Computed values

Ti5TaAl2C4 (P3m1) / DFT-PBEsol / bulk modulus 177 GPa
AlPt2In (Cmcm) / DFT-PBEsol / bulk modulus 139 GPa
InGa5Sb4As2 (P1) / DFT-PBEsol / bulk modulus 54 GPa
MgGaBi (F-43m) / PET-OMat-S (machine-learned potential) / bulk modulus 39 GPa